Simulation summary

CsLuZnO₃ [Cmcm, no. 63] | r²SCAN+rVV10 | volume: 15.5 Å³ per atom
Na₄PdO₃ [P-1, no. 2] | r2SCAN | density: 3.57 g/cm³ | energy above competing phases: 63 meV/atom
CaIr₄Ga₂ [P4₂/mnm, no. 136] | r2SCAN | density: 13.62 g/cm³ | cohesive energy: 5.62 eV/atom | states at Fermi level: 0.91 per eV per atom
Sr2GaMoO6 [R-3] | r2SCAN | largest atomic moment: 0.54 μB | magnetisation: 0.10 T | size of the spin polarisation at Fermi level: 100 % | lead of parallel spins over the best other order: 15 meV per magnetic atom
CdPt(BO₃)₂ [R-3, no. 148], start: r²SCAN | GW (G0W0 from r²SCAN) | calculated band gap: 4.46 eV
LaMgSn [Pnma, no. 62], NM calculation | r2SCAN | density: 5.49 g/cm³ | cohesive energy: 3.66 eV/atom | states at Fermi level: 0.692 per eV per atom
CeCu₃Ir₄O₁₂ [Im-3, no. 204] | r²SCAN+U | density: 10.12 g/cm³ | energy above competing phases: 96 meV/atom | states at Fermi level: 0.34 per eV per atom
K₄Cu₄Sn₅Sb₇ [P3m1, no. 156], NM calculation | r2SCAN | formation energy: -0.24 eV per atom
NaReO3 [R-3c] | r2SCAN | net magnetic moment: 0.00 μB per atom
PdBrCl [P-1, no. 2] | HSE06 | calculated least direct gap: 2.43 eV
Li8Sb2O9 [P-1], no spin | r2SCAN | formation energy: -2.03 eV per atom
dolomite-type CaFe(CO₃)₂ | PBEsol+U+V | d share of the valence-band top by PBEsol+U+V: 10 % | mean U by linear response: 7.73 eV | mean V to the ligands by linear response: 1.09 eV